tetragonal P42/nmc HfO2, polar-phase (101) in-plane lattice, ε_∥ = -1%, this phase in its lowest-energy epitaxial orientation by r²SCAN+rVV10 => effective coordination number of Hf 6.6, mean bond length of Hf 2.132 Å, effective coordination number of O 3.3, mean bond length of O 2.132 Å
vacancy-compensated N-doped HfO2 (monoclinic, P21/c) with 3.12% N on anion sites and 1.56% vacancies on O sites, epitaxially matched to polar-phase (111) at +2% in-plane biaxial strain, oriented to minimize its own energy, Hf32O61N2 cell by r²SCAN+rVV10 => effective coordination number of Hf 6.6, mean bond length of Hf 2.122 Å, effective coordination number of N 3.8, mean bond length of N 2.109 Å, effective coordination number of O 3.4, mean bond length of O 2.120 Å
non-polar orthorhombic (Pbcn) Hf0.75Zr0.25O2 with uncompensated vacancies on 1.56% of the O sites, σ = 0, single SQS configuration, Hf24Zr8O63 by r²SCAN+rVV10 => effective coordination number of Hf 5.8, mean bond length of Hf 2.080 Å, effective coordination number of Zr 5.4, mean bond length of Zr 2.097 Å, effective coordination number of O 2.9, mean bond length of O 2.084 Å
orthorhombic (oIII, Pca2_1) HfO2 with 1.56% of its oxygen sites left vacant without charge compensation, epitaxially matched to polar-phase (111) at 0% in-plane biaxial strain, oriented to minimize its own energy, Hf32O63 cell by r²SCAN+rVV10 => effective coordination number of Hf 6.7, mean bond length of Hf 2.130 Å, effective coordination number of O 3.4, mean bond length of O 2.129 Å
Ruddlesden-Popper Ba2HfO4, (001) film at -2% biaxial strain, space group I4/mmm by r²SCAN+rVV10 (remark: not checked against measurements) => effective coordination number of Hf 5.9, largest displacement of Hf from its ideal site 0.00 Å, largest displacement of O from its ideal site 0.01 Å
t-HfO2 (space group P42/nmc) with uncompensated vacancies on 6.25% of the O sublattice, unstrained Hf32O60 supercell by r²SCAN+rVV10 (remark: the tetragonal cell is distorted, and is tetragonal only on average) => effective coordination number of Hf 6.2, mean bond length of Hf 2.130 Å, effective coordination number of O 3.3, mean bond length of O 2.130 Å
tetragonal (P42/nmc) Hf0.5Zr0.5O2 with N on 9.38% of the anion sites and compensating vacancies on 4.69% of the O sites, stress-free, one quasi-random Hf16Zr16O55N6 cell by r²SCAN+rVV10 => effective coordination number of Hf 6.7, mean bond length of Hf 2.148 Å, effective coordination number of Zr 6.8, mean bond length of Zr 2.163 Å, effective coordination number of N 3.9, mean bond length of N 2.169 Å
Pbca-Hf0.5Zr0.5O2 (antipolar orthorhombic polymorph), film constrained in plane to the (111) net of the polar phase, biaxially strained by +1%, own lowest-energy orientation, alloy modeled by one Hf16Zr16O64 SQS by r²SCAN+rVV10 => effective coordination number of Hf 6.9, mean bond length of Hf 2.145 Å, effective coordination number of Zr 6.8, mean bond length of Zr 2.157 Å, effective coordination number of O 3.5, mean bond length of O 2.149 Å
perovskite-type SrHfO3, coherently strained (001) film, biaxial ε_∥ = -3%, I4/mcm symmetry by r²SCAN+rVV10 (remark: not checked against measurements) => effective coordination number of Hf 6, largest displacement of Hf from its ideal site 0.00 Å, largest displacement of O from its ideal site 0.50 Å
P21/c-phase Hf0.5Zr0.5O2 with an uncompensated oxygen-vacancy concentration of 3.12% of oxygen sites, film constrained in plane to the (001) net of the polar phase, biaxially strained by 0%, own lowest-energy orientation, alloy modeled by one Hf16Zr16O62 SQS by r²SCAN+rVV10 => effective coordination number of Hf 6.8, mean bond length of Hf 2.127 Å, effective coordination number of Zr 6.3, mean bond length of Zr 2.137 Å, effective coordination number of O 3.4, mean bond length of O 2.132 Å
P21/c-phase HfO2 with an uncompensated oxygen-vacancy concentration of 3.12% of oxygen sites, epitaxially matched to polar-phase (111) at -2% in-plane biaxial strain, oriented to minimize its own energy, Hf32O62 cell by r²SCAN+rVV10 (remark: the monoclinic phase is strongly distorted) => effective coordination number of Hf 6.2, mean bond length of Hf 2.109 Å, effective coordination number of O 3.3, mean bond length of O 2.113 Å
a (100) superlattice of rutile TiO2 and HfO2, 1 and 3 cation planes in turn, stress-free, space group P2 by r²SCAN+rVV10 (remark: not checked against measurements) => effective coordination number of Hf 6, largest displacement of Hf from its ideal site 0.07 Å, largest displacement of O from its ideal site 0.11 Å